Calculated properties

compound  space group  case  theory  remark  surface energy [J/m2]  experiment
zinc-blende CuCl  F-43m  (110) surface, 3.8 Å film  PET-OMAD-S (machine-learned potential)  -  0.10  -
hexagonal ZnTe (11-20)  P6₃mc, no. 186  10.9 Å film  r2SCAN  doubtful: it includes the strain energy of another functional's geometry  0.28  ZnTe (F-43m): surface energy = 0.56 J/m² ((110) face, fracture energy, fracture experiments)
Cd₂ZnSSe₂ (010)  Cm, no. 8  8.4 Å film  PBE  -  0.29  -
SrH₂ (110)  Fm-3m, no. 225  8.3 Å film  r2SCAN  -  0.53  -
In₃AsSb₂ (100)  Imm2, no. 44  9.2 Å film  PBE  -  0.36  -
FeAs₄ (001)  C2/c, no. 15  20.7 Å film  r2SCAN  doubtful: it includes the strain energy of another functional's geometry  0.73  -
Sc2InN3  C2/m  (100) surface, 6.8 Å film  LDA  doubtful: it includes the strain energy of another functional's geometry  1.24  -
LuF₃ (11-20)  P-3m1, no. 164  7.7 Å film  PBEsol  doubtful: it includes the strain energy of another functional's geometry  0.47  -
ordered Sr₀.₅Ca₀.₅Cd₂Sb₂ (010)  C2/m, no. 12  7.0 Å film  r2SCAN  doubtful: it includes the strain energy of another functional's geometry  0.56  -
MnWO₄ (001)  P2/c, no. 13  7.5 Å film  r2SCAN  doubtful: it includes the strain energy of another functional's geometry  1.24  -
ordered Cs₀.₅Rb₀.₅Cl (10-10)  P-3m1, no. 164  16.0 Å film  PBEsol  -  0.16  -
Mg₂AsI (11-20)  R3m, no. 160  6.6 Å film  PBE+D3(BJ)  doubtful: it includes the strain energy of another functional's geometry  0.47  -
Sc2O3  P-3m1  (11-20) surface, 10.1 Å film  r2SCAN  -  1.73  -
Sr₂HfRuO₆ (100)  I4/m, no. 87  8.4 Å film  PBEsol  -  1.37  -
delafossite PdCoO2  R-3m  (10-10) surface, 6.6 Å film  PBEsol  doubtful: it includes the strain energy of another functional's geometry  2.02  -
rutile (TiO₂)  -  (100) surface, 6.9 Å film  r2SCAN+rVV10  doubtful: it includes the strain energy of another functional's geometry  1.29  TiO2 (rutile, P42/mnm): mean surface energy = 2.2 J/m² (calorimetry)
ordered Ga₀.₈Al₀.₂As (100)  I-4, no. 82  4.5 Å film  PBE  -  0.84  -
ordered W₀.₅Mo₀.₅ (010)  Cmmm, no. 65  9.0 Å film  PBE+rVV10L  doubtful: it includes the strain energy of another functional's geometry  3.47  -
ordered In₀.₅Ga₀.₅P (100)  Pmn2₁, no. 31  4.0 Å film  PBE  -  0.45  -
InGa₂P₂Sb (11-20)  P3m1, no. 156  4.1 Å film  revPBE  doubtful: it includes the strain energy of another functional's geometry  0.22  -
hessite (Ag₂Te)  -  (001) surface, 15.5 Å film  PET-OMat-S (machine-learned potential)  -  0.29  -
Zr₂CSn MAX phase (11-20)  -  6.7 Å film  PBEsol  -  2.15  -
Pb₃SSeTe (11-20)  P3m1, no. 156  4.3 Å film  PW91  doubtful: it includes the strain energy of another functional's geometry  0.18  -
InGaZnO₄ (11-20)  R3m, no. 160  5.0 Å film  SevenNet-0+D3(BJ) (machine-learned potential)  -  1.31  -
α-SrSi₂ (001)  -  4.9 Å film  BLYP+D3(BJ)  doubtful: it includes the strain energy of another functional's geometry  1.17  -
Cd₂P₃I (001)  C2/c, no. 15  7.4 Å film  r2SCAN  -  0.72  -
corundum-type In₂O₃ (0001)  -  9.7 Å film  PBE  doubtful: it includes the strain energy of another functional's geometry  1.11  -
SrAl₂Si₂ (11-20)  P-3m1, no. 164  6.3 Å film  PBE+D3  doubtful: it includes the strain energy of another functional's geometry  1.01  -
ordered CdS₀.₅Te₀.₅ (11-20)  P3m1, no. 156  6.5 Å film  PET-OMAD-S (machine-learned potential)  -  0.25  -
NbMo₂ (0001)  P-3m1, no. 164  5.6 Å film  PBE  -  3.08  -
ordered NiGe₀.₅Si₀.₅ (010)  Pmc2₁, no. 26  5.7 Å film  r2SCAN  -  2.13  -
ordered Ta₀.₅Nb₀.₅As₀.₅P₀.₅ (100)  Imm2, no. 44  5.0 Å film  PBE  doubtful: it includes the strain energy of another functional's geometry  2.40  -